First-principles data

| formula | symmetry | functional | mixing energy relative to Mg2ZnO3 and Mg2CdO3 in the C2/c structure [meV/atom] |
|---|---|---|---|
| Mg4ZnCdO6 | C2 | ωB97X | 10.59 |